* TiRuO4 [P-42_1m, #113], under biaxial strain of -0.5% in the (100) plane: TPSS mean density of states in a window of roughly ±0.4 eV centred on E_F 0.496 states/eV per atom
* TiIr3O8 [C2/m], +3.6% uniaxial strain along [010]: PBEsol+U mean density of states in a window of roughly ±0.4 eV centred on E_F 0.427 states/eV per atom
* Hf3CN2 [P6_322, #182], under biaxial strain of +2.4% in the (0001) plane: revPBE mean density of states in a window of roughly ±0.4 eV centred on E_F 0.294 states/eV per atom
* La4Mn3FeSi4 [Pmm2], +3% biaxial strain in the (001) plane, other dimensions held: DFT-PBEsol mean density of states in a window of roughly ±0.4 eV centred on E_F 0.959 states/eV per atom, DOS spin polarization near E_F -36.84 %, maximum spin magnetic moment on a single atom 1.774 Bohr magnetons, strain energy 17.93 meV atom⁻¹, average in-plane stress (tensile positive) 4.630 GPa
* Sc3B5As8 [Pm, #6], with the lattice vectors of Al3B5As8: DFT (LDA) mean density of states in a window of roughly ±0.4 eV centred on E_F 0.344 states/eV per atom
* ZrTa2Nb3N6 [Cm, #8], -0.75% [001] uniaxial strain: DFT-PBEsol mean density of states in a window of roughly ±0.4 eV centred on E_F 0.273 states/eV per atom, strain energy 0.938 meV atom⁻¹, longitudinal stress in uniaxial tension (+) or compression (−) -3.852 GPa
* HfZr3Ti2N6 [Amm2], +3% biaxial strain in the (001) plane, other dimensions held: DFT-PBE mean density of states in a window of roughly ±0.4 eV centred on E_F 0.412 states/eV per atom, strain energy 36.75 meV atom⁻¹, average in-plane stress (tensile positive) 16.22 GPa
* WMoN2 [Cc, #9], under biaxial strain of -1% in the (001) plane: DFT-r2SCAN mean density of states in a window of roughly ±0.4 eV centred on E_F 0.341 states/eV per atom, strain energy 3.903 meV atom⁻¹, average in-plane stress (tensile positive) -5.652 GPa
* Ta2ZrCN2 [Cm, #8], with the lattice vectors of Ta2NbCN2: vdW-DF mean density of states in a window of roughly ±0.4 eV centred on E_F 0.412 states/eV per atom
* Ru3AuAlB7 [Pm, #6]: DFT-PBEsol mean density of states in a window of roughly ±0.4 eV centred on E_F 0.275 states/eV per atom
* antiperovskite Fe3GaN, ferromagnetic: DFT-r2SCAN (remark: doubtful: the average over energy may be far from the value at the Fermi level itself, and can even change the other way) mean density of states in a window of roughly ±0.4 eV centred on E_F 0.597 states/eV per atom
* V2WMoS8 [P-6m2, #187]: DFT-r2SCAN mean density of states in a window of roughly ±0.4 eV centred on E_F 0.150 states/eV per atom, DOS spin polarization near E_F -34.97 %, maximum spin magnetic moment on a single atom 0.934 Bohr magnetons